formula  space group  functional  result
K₂Pb₂Se₃  No. 15  r2SCAN+rVV10  crystal density 5.02 g/cm^3; decomposition energy ΔE_d (compound minus competing phases) 17 meV per atom; E_coh 3.23 eV atom⁻¹
NaOH·2H₂O  No. 25  r2SCAN+rVV10  total magnetic moment per atom 0.00 μ_B/atom